Simulation summary

## H-covered Ge(110), reaction GaCl3(g) + H* → GaCl2* + HCl(g) (exchange with a surface group; the two bonds swap partners) at a surface Ge atom, lateral cell area of 1.36 nm²
ωB97M-V//r²SCAN+rVV10 with a CCSD(T) cluster correction results
remark: not checked against measurements
energy of adsorption before reaction, with negative values for bound states: -0.63 eV
net reaction energy including product desorption, from separated reactants to separated products: 0.03 eV
reaction energy from separated reactants to adsorbed products, before desorption: -0.15 eV
E_des of the gaseous product: 0.18 eV

## α-cristobalite SiO2(101) surface with a coverage of 4.9 Cl/nm², etch step (*O)2SiCl2 + HCl(g) → (*O)SiCl3 + *OH (HCl breaking the Si-O back bond; once the site has reacted with 1 HCl), 1.63 nm² slab model
HSE06-D3(BJ)//r²SCAN+rVV10 results
remark: not checked against measurements
energy change on adsorption of the intact reactant (negative if bound): -0.15 eV
reaction energy ΔEr (product relative to isolated reactants): 0.93 eV
energy of reaction from isolated reactants to product at the most favorable site sampled: -0.01 eV

## Si(100)-p(2×2) buckled-dimer surface, adsorbate-free, reaction SiH(NMe2)3 → SiH(NMe2)2* + NMe2* (dissociative adsorption), lateral cell size 1.18 nm²
HSE06-D3(BJ)//r²SCAN+rVV10 results
remark: not checked against measurements
energy change on reactant adsorption (adsorbed minus separated): -2.32 eV
reaction energy referenced to the separated reactants, for the most favourable site found: -3.36 eV

## β-Si3N4(0001) with 6.0 NH2 and 6.0 NH per nm², reaction N-H* + Si(OMe)4 → N-Si(OMe)3* + MeOH (first ligand exchange), 1.50 nm² cell
r²SCAN+rVV10 results
remark: not checked against measurements
energy change on reactant adsorption (adsorbed minus separated): -0.70 eV
reaction energy after byproduct desorption, relative to the separated reactants: -0.08 eV
final-state energy with the by-product desorbed, referenced to the isolated reactants (best site found): -0.14 eV
reaction energy from isolated reactants to adsorbed products (before desorption): -0.33 eV
desorption energy E_des of the gaseous product: 0.25 eV

## 3C-SiC(001)-2×1 with the rest of the surface covered by H, reaction C3H8(g) → CH(CH3)2* + H* (dissociative adsorption) at the two atoms of one dimer (bare Si and bare Si), lateral cell area of 1.52 nm²
rev-vdW-DF2//r²SCAN+rVV10 results
remark: not checked against measurements
energy of adsorption before reaction, with negative values for bound states: -0.35 eV
ΔE_rxn from the separated reactants to the product: -2.38 eV

## fluorinated α-Al2O3(0001) slab with a terminal F density of 5.1 nm⁻² and a bridging F density of 5.1 nm⁻², etch step *AlF2 + HCl(g) → *AlF2-Cl + H (on 1 O) (HCl splitting its H-Cl bond), 1.37 nm² slab model
HSE06-D3(BJ)//r²SCAN+rVV10 results
remark: not checked against measurements
energy change on adsorption of the intact reactant (negative if bound): -0.40 eV
reaction energy ΔEr (product relative to isolated reactants): -0.34 eV